First-principles data

At the PET-OMat-S (machine-learned potential) level, the Ti-Ta-Rh-Pt compound TiTaRh5Pt [Pmm2, No. 25] shows a bulk modulus of 236 GPa. According to r²SCAN, LiAgAl2Sn2Se8 [Imm2, No. 44] (uniaxial strain ∥ [001]: +0.5%) has an onset of strong absorption (10 per μm) of 2.586 eV, a reflectance at 589 nm of 25.34 %, a refractive index at 589 nm of 2.985, an extinction coefficient at 589 nm of 0.335, a refractive index at 193 nm of 1.937 and an extinction coefficient at 193 nm of 2.293.